Task: estimate the HSE06 result for Ag on the Si site (Ag_Si) in α-quartz SiO2 (P3_221) (M_tot = 0 μ_B at q = -1, M_tot = 1 μ_B at q = -2).
Answer: transition level ε(-/2-) measured from the VBM 4.57 eV and transition level ε(-/2-) measured down from the CBM 3.26 eV

Q: What does rev-vdW-DF2 give for a bilayer of GaSe-type GaInS2 (S-Ga-In-S from the bottom) on HfSe2 sliding from AbC AbbA to AbC BccB stacking (sites lettered from the bottom, anions in capitals, strained to a common lattice) (remark: not checked against measurements)?
A: The lattice parameter a is 3.734 angstrom, the Δ(V_vac,top − V_vac,bottom) is -25.8 mV and the out-of-plane 2D switchable polarisation (magnitude of ΔPz/2) is 0.114 pC/m.

Task: estimate the PBEsol on r2SCAN geometries result for the model's 2 W atoms bonded to ten W and one O in the electrode in a stack of amorphous Al2O3 between W(110) electrodes (remark: atoms' shifts narrowly missed their lab check; one small model of the interface; the stack has a lower, rebuilt form).
Answer: average initial-state W 4f chemical shift from the mean binding energy in the electrode interior 0.18 eV, lowest initial-state W 4f chemical shift referenced to the mean peak position inside the electrode 0.15 eV and maximum initial-state W 4f binding energy minus the mean value inside the electrode 0.21 eV

Task: estimate the PBEsol on HSE06 geometries result for a Sc–Nb defect pair (Sc_Zr–Nb_Zr) in baddeleyite (ZrO2) (q = +1, S = 1/2, approximately C1 symmetry) (remark: a lower, rearranged state exists).
Answer: total spin population on the Nb atoms 0.00 electrons, total spin population on the O atoms 1.05 electrons, total spin population on the Sc atoms -0.01 electrons and total spin population on the Zr atoms -0.04 electrons

Q: What does r2SCAN give for a vacancy–Zr defect pair (Vac_Ta–Zr_Ta) in B1 TaC (in the lowest-energy configuration along its migration path) (remark: a rival form or path lies close; not checked against measurements)?
A: The minimum principal component of the elastic dipole tensor (positive = expansive) is 1.0 eV, the median of the three elastic dipole tensor eigenvalues (positive when the crystal tends to expand) is 2.1 eV and the maximum eigenvalue of the elastic dipole tensor Pij (positive = expansive) is 2.1 eV.

Task: estimate the r2SCAN with HSE06 band edges result for interstitial Mn (Mn_i) in MgAl2O4 spinel (under the most favourable growth conditions for the dopant, Δμ_Mn = 0 eV relative to the elemental phase) (remark: a lower state may be missing; not checked against measurements).
Answer: defect formation energy of the +2 charge state for EF at the valence band edge -3.66 eV, defect formation energy of the +1 charge state for EF at the valence band edge 1.85 eV, defect formation energy of the 0 charge state for EF at the valence band edge 8.18 eV, defect formation energy of the -2 charge state for EF at the valence band edge 23.23 eV and E_form (EF at midgap) 3.52 eV

Task: estimate the ωB97M-V/SMD//B3LYP-D4 result for the oxidation of Ge(SiH3)2(OH)-SiH3 (cluster model of SiGe) at the Ge-Si bond by CH₃CO₃H in the presence of HF in water (3 more explicit waters, c(etchant) = 1 mol/L, etchant preassembled, oxidation in one step) (remark: this method missed its lab check; ωB97M-V's barriers for Ge and SiGe are far above those from measured etch rates).
Answer: gas-phase electronic contribution to the activation free energy at 25 °C 58.7 kJ/mol, continuum solvation contribution to the Gibbs energy of activation at 25 °C 18.3 kJ/mol, zero-point vibrational energy (ZPVE) contribution to the Gibbs energy of activation at 25 °C -6.7 kJ/mol, thermal enthalpy correction to ΔG‡ (excluding ZPE) at 25 °C -6.7 kJ/mol and entropic barrier −TΔS‡ at 25 °C 12.7 kJ/mol

Task: estimate the LAK on r2SCAN geometries result for an O atom (bonded to 2 Ga and 1 Zn; 3.59 Å from the defect) at interstitial H (charge +1; as a hydroxyl; nearest metals Ga at 2.3 Å, Ga at 2.5 Å, Zn at 2.6 Å, Ga at 2.6 Å and Zn at 3.1 Å) in amorphous Ga-Zn mixed oxide with a molar Ga-to-Zn ratio of 5:1 (remark: such values missed their lab check; a learned potential made the glass).
Answer: nuclear quadrupole coupling constant C_Q of ¹⁷O 5.38 MHz